With r²SCAN, we obtain for orthorhombic ytterbium(II) bromide (010) (Pbcn, orthorhombic) (8.1 Å film) an EA of 2.5 eV.

Calculations on the (11-20) surface of Sc2In3N5 (R3m) (7.0 Å film) with PBEsol yield an EA of 3.6 eV.

Calculations on tetragonal YSc2N3 (100) (P4/nmm, tetragonal) (8.2 Å film) with PBEsol yield an EA of 3.0 eV.

With PBEsol, we obtain for orthorhombic ordered Si0.5Ge0.5O2 (010) (Cmmm, orthorhombic) (6.1 Å film) an EA of 5.5 eV.

With MS0, we obtain for orthorhombic BaMgO2 (001) (Pnma, orthorhombic) (12.0 Å film) an EA of 1.4 eV.

Calculations on the (110) surface of ZnMoO4 (P2/c) (7.2 Å film) with r²SCAN yield an EA of 5.4 eV.

Calculations on tetragonal Pb3Sn2S3Se2 (110) (I4mm, tetragonal) (8.9 Å film) with PBEsol yield an EA of 3.6 eV.

Calculations on the (010) surface of GaAlSSe2 (Cc) (5.7 Å film) with HSE06 yield an EA of 3.9 eV.

Calculations on a two-dimensional structure of monoclinic SrPb2O2Cl2 (C2/m, monoclinic) (3 layers) with HSE06 yield an EA of 3.0 eV.

Calculations on monoclinic HgSbTeI (010) (Cm, monoclinic) (4.2 Å film) with LDA yield an EA of 3.7 eV.

With BEEF-vdW, we obtain for orthorhombic BaHfSe3 (001) (Cmcm, orthorhombic) (5.2 Å film) an EA of 3.6 eV.

With r²SCAN, we obtain for rhombohedral Sc2GeTe (11-20) (R3m, rhombohedral) (5.9 Å film) an EA of 3.8 eV.

With r²SCAN, we obtain for the (111) surface of Rb2ReCl6 (Fm-3m) (23.0 Å film) (remark: not the ground state) an EA of 4.0 eV.

With r²SCAN, we obtain for the (100) surface of YBiV2O8 (I-4m2) (10.8 Å film) an EA of 4.4 eV.

With PBEsol, we obtain for monoclinic ThTlTe2Br (100) (P21/m, monoclinic) (9.1 Å film) an EA of 4.5 eV.

With rVV10, we obtain for a two-dimensional structure of trigonal YInSe3 (P3m1, trigonal) (1 layer) (remark: doubtful) an EA of 6.5 eV.